Calculated properties

crystal	symmetry	case	method	remark	result
monoclinic HfO2	P21/c	interstitial H next to interstitial O, in its lowest form at each charge	HSE	the pair may not be bound; the supercell may bias an open shell's anisotropy; not checked against measurements	lowest principal value of the elastic dipole tensor for q = +2, E<sub>F</sub> = E<sub>VBM</sub> (positive = expansive) 1.1 eV; intermediate principal value of the force dipole tensor (elastic dipole, positive for dilation of the crystal) in the +2 charge state, E<sub>F</sub> at the valence band top 15.1 eV; maximum eigenvalue of the elastic dipole tensor P<sub>ij</sub> for q = +2 and E<sub>F</sub> = E<sub>VBM</sub> (positive = expansive) 20.0 eV
Ni<sub>3</sub>Al	Pm-3m	H bound to the Al vacancy, 5 Ni adjacent to H, one Ni atom relocated from its regular position to one of the Al sites	PBEsol on rescaled r²SCAN geometries	not checked against measurements; run without spin, though r2SCAN would give the crystal moments; run without spin, though it lies lower with spin	E<sub>b</sub> of interstitial H to the vacancy (no ZPE, E<sub>b</sub> > 0 for attraction) 0.33 eV; H–vacancy binding energy (relative to interstitial H, positive for attraction, with r2SCAN ZPE correction) 0.34 eV
adsorbate-free Ir(111)	-	surface Ir atom (bonded to 9 Ir, and to Cl of the adsorbate; level with the adsorbate-free surface's top heavy atom; one of 4 alike) beside reacted GaCl3 (split into Cl2Ga (on Ir) and Cl (on Ir)), adsorbed at an areal density of 0.98/nm²	r²SCAN on r²SCAN+rVV10 geometries	other products may be lower	Bader atomic charge q(Ir) in the electronic ground state 0.05 e; Ir Bader charge (core-hole state, incl. hole charge) -0.10 e; peak-to-peak variation of the initial-state iridium 4f7/2 shift among like atoms 0.14 eV
the gas-phase reaction TiCp(NMe2)3 + NH3 → Ti(NH2)(NMe2)3 + CpH	-	-	ωB97M(2)//PBE0-D3(BJ)	not checked against measurements; the barrier from the reactants' complex may be much higher	enthalpy of activation, ΔH‡, at T = 298 K for a single step, with separated reactants as the zero of enthalpy 139.0 kJ mol⁻¹
InGaZnO<sub>4</sub>	P2/m	indium-site tungsten neighboring a gallium vacancy, Ga and Zn ordered in rows, charge +2, spin 1, on the In site with 6 O at a mean 2.19 Å, about C1 symmetry, nucleus: Ga with 5 O at 1.82 to 2.16 Å, 2.16 Å from the atom with the most spin	PBEsol on HSE06 geometries	the isotropic part lacks core polarization	Fermi contact term for ⁶⁹Ga -29.0 MHz; dipolar hyperfine coupling T(⁶⁹Ga) (A∥ = A<sub>iso</sub> + 2T) -0.46 MHz
*NbCl<sub>5</sub> + *SiCl<sub>3</sub> → *NbCl<sub>4</sub> + *SiCl<sub>4</sub> on Si-terminated NbSi<sub>2</sub>(10-12)	-	-	harmonic transition-state theory on RPBE//rev-vdW-DF2	the surface itself rearranges; a much lower path may exist; further bonds break past the saddle	log10 of the forward rate constant in site⁻¹ s⁻¹ at 200 °C and unit coverages -3.3; log10 of the forward rate constant in site⁻¹ s⁻¹ at 300 °C and unit coverages -0.5; log10 of the forward rate constant in site⁻¹ s⁻¹ at 400 °C and unit coverages 1.5; 300 °C reverse rate constant per site at unit coverages, log10(k/s⁻¹) -2.1
Si-terminated IrSi(011) bearing a CH<sub>3</sub>O adlayer (axes b < a < c)	-	surface cell area 1.57 nm²	RPBE//rev-vdW-DF2	not checked against measurements; the surface itself rearranges; at best metastable in rev-vdW-DF2; may be far too high, as forms that rebuild the surface were set aside	integral formation energy per adsorbate at 10.8 nm⁻² coverage, vs. CH<sub>4</sub>(g), H<sub>2</sub>O(g) and H<sub>2</sub>(g) 1.61 eV
amorphous Ta<sub>2</sub>O<sub>5</sub> with 4.7 OH/nm²	-	reaction O-H* + Hf(NMe2)4 → O-Hf(NMe2)3* + HNMe2 (Hf(NMe2)4 = tetrakis(dimethylamido)hafnium) at a full inhibitor layer of aniline (bound by aniline + OH* → C6H6N* + H2O; 3.9 per nm²), less one molecule per cell,, 10 Pa gas pressure, 1.27 nm² cell	transition-state theory on optB88-vdW//r²SCAN+rVV10	not checked against measurements; from a constrained structure, not a true saddle; one patch of a glass that a learned potential made; the slab has a lower form; the top may be a constrained point on the way into the layer; with estimated vibrations	log10 of the net rate per site in s⁻¹ at 150 °C, ignoring competing reactions 1.7; log10 of the net rate per site in s⁻¹ at 250 °C, ignoring competing reactions 0.1; log10 of the net rate per site in s⁻¹ at 350 °C, ignoring competing reactions -1.0
hydroxylated anatase TiO2(001), with 4.7 terminal OH per nm²	-	reaction (O)2TiCl2* + H2O → (O)2TiCl(OH)* + HCl (co-reactant's ligand exchange; following O-H* + TiCl4 → O-TiCl3* + HCl and then O-H* + O-TiCl3* → (O)2TiCl2* + HCl; the grafted Ti is bonded to two O of the surface), 1.28 nm² cell	ωB97M-V//r²SCAN+rVV10	not checked against measurements	pre-reaction adsorption energy, negative when bound -0.63 eV; reaction energy after desorption of the gaseous product, relative to the separated reactants 0.18 eV; product-complex energy relative to the separated reactants (products adsorbed, not yet desorbed) -0.09 eV; ΔE<sub>des</sub> of the gaseous product 0.27 eV
dipolar dissociation (DD) channel e⁻ + ZrF<sub>2</sub>Cl<sub>2</sub> → Cl⁻ + [ZrF<sub>2</sub>Cl]⁺ + e⁻ (gas phase)	-	-	B2GP-PLYP-D3(BJ)//ωB97X-D3(BJ)	not checked against measurements	thermodynamic threshold (T = 0 K) 9.45 eV
Pca2₁ ZrO<sub>2</sub> with 6.25% Si on the cation sites	-	epitaxial constraint: polar phase (001), biaxial strain 0%, orientation of lowest energy for this phase, 1 SQS, Zr<sub>30</sub>Si<sub>2</sub>O<sub>64</sub>	r²SCAN	not checked against measurements	minimum pseudocubic lattice parameter 5.060 Å; intermediate pseudocubic lattice parameter 5.065 Å; longest pseudocubic lattice parameter 5.328 Å
amorphous SiOCN with 11% H (modelled as Si40O40N18C10H14)	-	reaction Si-C + H2 → Si-H + H-C of one molecule with one Si-C bond, at one 1.99 Å bond picked for a low transition state, with the attacked Si bonded to 2 O, 1 N and 1 C, and the leaving C to 4 Si at angles of 101°, 109° and 119° to the bond	r²SCAN+rVV10	the glass is a bond-switching model	change in zero-point energy on forming the prereaction complex from the gas-phase molecule and the empty glass 0.04 eV; ZPE(products) − ZPE(free reactant molecule) − ZPE(empty glass) 0.30 eV
Si(111), with one Cl on each top Si atom, after adsorbing 5.2 Cl per nm²	-	1.15 nm² cell	r²SCAN+rVV10	a rebuilt layer, which a real surface needn't reach	⟨q<sub>Bader</sub>⟩ before modification, lifted surface Si bonded to 1 added Cl 0.71 e; mean Bader charge on the modified surface, lifted Si bonded to 1 added Cl 1.52 e
gas-phase dissociative electron attachment e⁻ + SeCl(OiPr) → Se(OiPr)⁻ + Cl	-	-	PBE0-D3(BJ)//ωB97X-D3(BJ)	not checked against measurements	thermodynamic threshold (T = 0 K) 0.93 eV
amorphous 5:1:3 indium-gallium-zinc oxide	-	O atom (bonded to 2 In and 1 Ga; 3.60 Å from the defect) at an O vacancy (charge 0; the missing O was bonded to 1 Ga and 2 Zn; nearest metals Ga at 1.6 Å, Zn at 1.7 Å, Zn at 1.8 Å, In at 3.0 Å and Ga at 3.4 Å)	HSE06 on r²SCAN geometries	such values missed their lab check; a learned potential made the glass; the sign means little, as η is near 1	C_Q(¹⁷O) -4.67 MHz
adsorbate-free W(110)	-	Si atom (in F3Si; bonded to 3 F, and to W of the surface) of reacted SiF4 (split into F3Si (on W) and F (on W)), adsorbed at an areal density of 0.88/nm²	r²SCAN ΔSCF on r²SCAN+rVV10 geometries	not checked against measurements; other products may be lower	ΔBE(Si 2p3/2) vs. Si bonded to 4 F in gas-phase SiF<sub>4</sub>, after adding the work function Φ of the adsorbate-free surface -5.17 eV; initial-state contribution to ΔCEBE(Si 2p3/2) w.r.t. Si bonded to 4 F in an isolated SiF<sub>4</sub> molecule, with the work function φ of the adsorbate-free slab added -1.12 eV; relaxation contribution to the Si 2p3/2 chemical shift relative to Si bonded to 4 F in the free SiF<sub>4</sub> molecule, after addition of the adsorbate-free substrate's work function -4.05 eV
Cu<sub>2</sub>O	Pn-3m	oxygen-site chlorine neighboring an oxygen vacancy, charge +1, atom: Cu with 1 Cl at 2.28 Å and 3 Cu at 2.38 to 2.39 Å, 1.2 Å from the defect	HSE06 ΔSCF on r²SCAN geometries	such values missed their lab check, which had only other elements	Cu 2p core-level shift relative to the perfect crystal 0.97 eV
TaN	P-6m2	boron interstitial, B kicks out one N and occupies its site, B<sub>2</sub>H<sub>6</sub> and H<sub>2</sub> partial pressures of 1 bar each, neglecting compound formation	RPBE on rescaled r²SCAN geometries	not checked against measurements	common logarithm of the equilibrium B-to-host atom ratio in solid solution at 100 °C -61.9; common logarithm of the equilibrium B-to-host atom ratio in solid solution at 400 °C -31.9; common logarithm of the equilibrium B-to-host atom ratio in solid solution at 800 °C -17.9
gas-phase reaction Al(NMe2)2(OH) → Al(NMe2)2 + OH	-	-	a collision-limit estimate on r²SCAN-D4//PBE0-D3(BJ)	not checked against measurements	upper limit of log10 k∞ (k∞ in s⁻¹) at 200 °C -39.2; upper limit of log10 k∞ (k∞ in s⁻¹) at 300 °C -29.2; upper limit of log10 k∞ (k∞ in s⁻¹) at 400 °C -22.3
wurtzite Al0.75Sc0.25N with Hf on 6.25% of the cation sites and compensating vacancies on 2.08% of the cation sites	-	(0001) film at +1% biaxial strain, one quasi-random Al32Sc12Hf3N48 cell	r²SCAN+rVV10	-	mean Born effective charge of Al, ⊥ c 2.65 e; average Born effective charge of Al along the c axis 2.79 e; mean Born effective charge of Sc, ⊥ c 2.99 e; average Born effective charge of Sc along the c axis 3.41 e; mean Born effective charge of Hf, ⊥ c 3.63 e; average Born effective charge of Hf along the c axis 4.58 e
clean ruthenium (0001) surface	-	reaction [C6H15O3Si]* + Hf(OtBu)4 → OtBu* + [C6H15O3Si]Hf(OtBu)3* (Hf(OtBu)4 = tetrakis(tert-butoxo)hafnium) at a full inhibitor layer of trimethoxy(propyl)silane (bound by Si(nPr)(OMe)3 → SiC6H15O3* + ½ H2; 1.9 per nm²), 10 Pa gas pressure, 1.57 nm² cell	transition-state theory on rev-vdW-DF2//r²SCAN+rVV10	not checked against measurements; a structure isn't fully relaxed; from a constrained structure, not a true saddle; the final products' energy is unknown; with estimated vibrations	log10 of the net rate per site in s⁻¹ at 150 °C, ignoring competing reactions -32.5; log10 of the net rate per site in s⁻¹ at 250 °C, ignoring competing reactions -27.3; log10 of the net rate per site in s⁻¹ at 350 °C, ignoring competing reactions -23.7
amorphous 1:3:2 indium-gallium-zinc oxide	-	Zn atom (neighbours O at 1.88, 1.95, 2.03 and 2.05 Å; nearest metal Zn at 2.79 Å; 4.51 Å from the defect) at an O vacancy (charge +1; the missing O was bonded to 3 Ga; nearest metals Ga at 1.7 Å, Ga at 1.7 Å, Zn at 3.1 Å, Ga at 3.3 Å and Zn at 3.3 Å)	HSE06 on r²SCAN geometries	a learned potential made the glass; this form is never the stable one in HSE06	s-orbital spin population in the atom's PAW sphere 0.002 electrons; p spin population ρ<sub>p</sub> inside the atom's PAW sphere 0.003 electrons; d-projected spin population within the atomic PAW sphere 0.002 electrons
Ge(OH)⁺ formation from gas-phase GeCl(OH) (e⁻ + GeCl(OH) → Ge(OH)⁺ + Cl + 2e⁻)	-	-	PBE0-D3(BJ)//ωB97X-D3(BJ)	not checked against measurements	thermodynamic threshold (T = 0 K) 11.20 eV
Co(CH3C(O)CHC(CH2)O)(acac) adsorbed on Si-terminated CoSi2(111)	-	acac: acetylacetonate	rev-vdW-DF2	this method missed its lab check	formation energy relative to Co(s), CH<sub>4</sub>(g), H<sub>2</sub>O(g) and H<sub>2</sub>(g) 9.33 eV